Within r2SCAN+rVV10, Fm-3m Al (111) grown on R-3c Cr2O3 (0001) (remark: this method failed a lab check: work of separation) is found to have a work per unit area to separate the interface into two free surfaces of 2.04 J/m2.